Simulation summary

Compound, Case, Theory, Remark, net Nb growth per cycle at 200 °C [atoms/nm²], net Si growth per cycle at 200 °C [atoms/nm²], net Nb growth per cycle at 300 °C [atoms/nm²], net Si growth per cycle at 300 °C [atoms/nm²], net Nb growth per cycle at 400 °C [atoms/nm²], net Si growth per cycle at 400 °C [atoms/nm²]
"thermal ALD of NbSi2 on Si-terminated NbSi2(10-12) from NbI5, then SiH3N(CH3)2", "doses: 10 Pa for 2 s then 100 Pa for 10 s, with 5 s purges", a mean-field microkinetic model on rev-vdW-DF2 (worse than guessing on published processes), "this model missed its lab check; saturation is unsure, as dense layers rebuild the surface; etching, with solid C favoured; that may be false, as this functional puts deposition too far uphill; the amount may depend on the film's assumed reach", -0.54, -1.1, -5.0, -10, -5.0, -10